Simulation summary

Crystal & Symmetry & Case & Theory & Remark & Result \\
\hline
Ge2 Pd2 Sm1 (101) & I4/mmm, no. 139 & top layer half a layer of Sm, then Pd & r2SCAN meta-GGA & - & outward shift δz of outer Sm atoms with respect to mid-slab -0.42 Å \\
LuBi$_{3}$O$_{6}$ & R-3 & $\mathrm{Bi_{Lu}}$ defect, site 3a at 0 0 0 & r2SCAN with HSE06 band edges & further charges may be stable & (2+/0) charge transition level above the VBM 1.29 eV; (2+/0) charge transition level below the CBM 2.17 eV \\
Ba$_{4}$AgAu & C2/c & - & r2SCAN+rVV10 & - & d$_{NN}$(Ba–Au) 3.23 Å; d$_{NN}$(Ba–Ag) 3.28 Å \\
B2 MgAu & Pm-3m & (100) surface, ending in Mg over Au and, on the other side, ending in Au over Mg & r2SCAN meta-GGA & - & γ$_{avg}$ 1.24 J m-2; mean direction-averaged surface stress (tensile positive) 0.7 N/m \\
Sr$_{7}$GeN$_{6}$ & Pbcn & $\mathrm{Ge_{N}}$ defect, site 8d at 0.04 0.4 0.36, in equilibrium with the phases into which the crystal would decompose & r2SCAN with HSE06 band edges & further charges may be stable & defect formation energy at mid-gap 2.55 eV \\
rutile TiO2 & P42/mnm & F on O's site & HSE06 hybrid DFT & further charges may be stable & (+/0) charge transition level above the VBM 3.13 eV; (+/0) charge transition level below the CBM 0.28 eV \\
MgZnTeSe & R3m & Zn vacancy, in the growth that favours it most & r2SCAN+rVV10 with HSE06 band edges & further charges may be stable & formation energy in the -1 charge state with the Fermi level at the valence band maximum 2.35 eV; formation energy in the -2 charge state with the Fermi level at the valence band maximum 3.48 eV \\
SrGaSn (0001) & P6$_{3}$/mmc & outermost layer a half-occupied layer of Sr, subsurface Sn & r2SCAN meta-GGA & - & vacuum work function 2.2 eV \\